compound  space group  system  theory  remark  result
ScSb3Se4Te2  Cm  -3% uniaxial strain along [010], other dimensions held  rev-vdW-DF2  -  strain energy per atom 7.082 meV per atom; σ_uniaxial (tensile > 0) -2.681 GPa
copper aluminate spinel  -  +1% uniaxial strain along [001], other dimensions held  CHGNet 0.3.0 (machine-learned potential)  -  strain energy per atom 0.663 meV per atom; σ_uniaxial (tensile > 0) 2.319 GPa
rhodium bismuth selenide RhBiSe  No. 198  +3% biaxial strain in the (111) plane, other dimensions held  r²SCAN  doubtful: two programs disagree under PBEsol  strain energy per atom 27.41 meV per atom
TaP  I41md  -3% biaxial strain in the (100) plane  GGA-PBEsol  -  strain energy per atom 30.56 meV per atom; ⟨σ∥⟩ (tension positive) -10.80 GPa
cadmium mercury zinc telluride CdHg2ZnTe4  No. 82  +0.8% biaxial strain in the (001) plane  r²SCAN  -  strain energy per atom 0.531 meV per atom; ⟨σ∥⟩ (tension positive) 0.349 GPa
lithium hexahydridoplatinate(IV)  No. 225  +2% uniaxial strain along [110]  GGA-PBEsol  -  strain energy per atom 0.481 meV per atom; σ_uniaxial (tensile > 0) 1.231 GPa
Al2PSb  No. 122  -1.6% uniaxial strain along [100]  PET-OMat-S (machine-learned potential)  -  strain energy per atom 1.299 meV per atom; σ_uniaxial (tensile > 0) -1.034 GPa
LaTaO4  Cmc21  +3% uniaxial strain along [100]  GGA-PBEsol  -  strain energy per atom 11.75 meV per atom; σ_uniaxial (tensile > 0) 9.354 GPa
Pt-Zn compound PtZn8  No. 139  -1% biaxial strain in the (001) plane  GGA-PBEsol  doubtful  strain energy per atom 1.268 meV per atom
InGaAl4Se6  Cm  +1.12% shear strain between [010] and [001]  r2SCAN+D3(BJ)  -  strain energy per atom 0.075 meV per atom; shear stress 0.084 GPa
Ti-Al compound Ti4Al3  No. 191  +2% uniaxial strain along [11-20]  EAM (force field)  doubtful: it relaxed to a cell whose proportions differ from the given one's by over 8%  strain energy per atom 2.866 meV per atom; σ_uniaxial (tensile > 0) 2.735 GPa
hexagonal La2O3  P-3m1  +1% uniaxial strain along [11-20]  PET-OMat-S (machine-learned potential)  -  strain energy per atom 0.334 meV per atom; σ_uniaxial (tensile > 0) 0.663 GPa
Pd-Sn-Pb compound Pd8Sn3Pb  No. 6  -3% uniaxial strain along [100]  PET-OMat-S (machine-learned potential)  -  strain energy per atom 3.276 meV per atom; σ_uniaxial (tensile > 0) -2.146 GPa
silver aluminum sulfide  No. 156  +1% uniaxial strain along [11-20]  AM05  -  strain energy per atom 0.549 meV per atom; σ_uniaxial (tensile > 0) 1.007 GPa
tetraindium tritelluride  No. 58  -4.5% biaxial strain in the (100) plane  r²SCAN  -  strain energy per atom 30.23 meV per atom; ⟨σ∥⟩ (tension positive) -3.348 GPa
alpha-PbO2-type SnO2  Pbcn  -2.4% uniaxial strain along [001]  SevenNet-l3i5 (machine-learned potential)  -  strain energy per atom 4.613 meV per atom; σ_uniaxial (tensile > 0) -4.930 GPa